DFT results

With scalar-relativistic PBE0, we obtain for an isolated pair of neutral Rb and Tl atoms (lowest electronic state found, relative to the separate atoms) (remark: not checked against measurements; lacks spin-orbit coupling, which matters here) an interaction energy at a separation of 1.8 Å of 13.66 eV, an interaction energy at a separation of 2 Å of 7.022 eV, an interaction energy at a separation of 2.2 Å of 3.553 eV, an interaction energy at a separation of 2.4 Å of 1.710 eV, an interaction energy at a separation of 2.6 Å of 0.748 eV and an interaction energy at a separation of 2.8 Å of 0.264 eV.
With rev-vdW-DF2, we obtain for Al replacing one Ni atom at a depth of 4.4 Å in Ni-terminated δ-Ni2Si(100) (axes b < a < c) a height of the aluminum atom over the uppermost atoms of the pristine surface of -4.31 angstrom, an off-site displacement of Al of 0.27 angstrom, a d_min(Al–Ni) of 2.41 angstrom, a d_min(Al–Si) of 2.55 angstrom, a q_Bader(Al) of 1.97 e and a maximum host-atom displacement of 0.21 angstrom.